Computed values

monoclinic ZrO₂ (P2₁/c, monoclinic), (C_O + V_O) complex, charge +1, spin 1/2, on the O site with 4 Zr at a mean 2.21 Å and the O site with 3 Zr at a mean 2.09 Å, about C1 symmetry, nucleus: Zr with 5 O at 2.05 to 2.18 Å and 1 C at 2.18 Å, 2.18 Å from the atom with the most spin / DD-PBE0 on HSE06 geometries (remark: this charge is never the stable one) / quadrupole coupling eQVzz/h of ⁹¹Zr: -41.7 MHz / net spin on the atom (in its Voronoi cell): 0.026 electrons
HfZrO₄ (Pc, monoclinic), Fe_Hf, polar orthorhombic phase, Hf and Zr in alternate (001) planes, charge +2, spin 2, about C1 symmetry, nucleus: Zr with 7 O at 2.01 to 2.35 Å, 3.28 Å from the atom with the most spin / HSE06 (remark: not checked against measurements; a lower, rearranged state exists; the ground state is unsure) / quadrupole coupling eQVzz/h of ⁹¹Zr: 32.9 MHz / field-gradient asymmetry η: 0.53